| compound | theory | remark | activation energy including any defect formation (along [1-10]) [eV] | activation energy including any defect formation (along [22-1]) [eV] | activation energy in the easiest direction minus the bulk's [eV] | activation energy in the easiest direction minus the bulk's, plus the segregation energy [eV] |
|---|---|---|---|---|---|---|
| C diffusion along the Σ9 (114)[1-10] symmetric tilt grain boundary in fcc Cu | RPBE | the same calculation in r2SCAN missed its lab check | 0.65 | 1.23 | -0.41 | -0.78 |